compound & symmetry & case & theory & result \\
\hline
LaAsO$_3$ & P2$_1$/m & - & r2SCAN & highest polar longitudinal optical phonon frequency 762 cm^-1 \\
alpha-FeP4 & P21/c & at 300 K & r2SCAN & frequency at 50% cumulative lattice thermal conductivity 124 cm^-1; frequency at 90% cumulative lattice thermal conductivity 233 cm^-1 \\
CaFeV(P2O7)2 & P1 & - & r2SCAN+U and HSE06 & highest polar longitudinal optical phonon frequency 1283 cm^-1 \\
Th$_2$N$_2$S & P$\bar{3}$m1 & n-type carriers & r2SCAN with spin–orbit coupling & thermoelectric power (TEP) at 900 K with doping of 1e+18 per cubic centimetre -618 μV K⁻¹; thermoelectric power (TEP) at 900 K with doping of 1e+19 per cubic centimetre -421 μV K⁻¹; thermoelectric power (TEP) at 900 K with doping of 1e+20 per cubic centimetre -236 μV K⁻¹; thermoelectric power (TEP) at 900 K with doping of 1e+21 per cubic centimetre -113 μV K⁻¹ \\